Computed values

We ran GGA-PBEsol on Co₃Al₂Si (P4/mmm, No. 123) (spins alternating (100) planes) and found that its mean atomic volume is 11 Å³/atom.